Compound  Case  Theory  Remark  Al 2p3/2 BE (vs. E_vac of the adsorbate-free surface, one-point calibration to experiment) [eV]
F/a-Al₂O₃ at 7.2 F atoms nm⁻²  surface Al atom (bonded to F and 4 O, and to S of the adsorbate; 1.8 Å below the adsorbate-free surface's top heavy atom) beside intact adsorbed H2S, at a coverage of 0.90/nm²  r2SCAN ΔSCF on r2SCAN+rVV10 geometries  its lab check passed, but had no case like this; one small patch, and a learned potential made the glass; the surface is metastable, as it has a lower form; its calibration, in a metal, may not carry over; a bond of the surface opens  81.74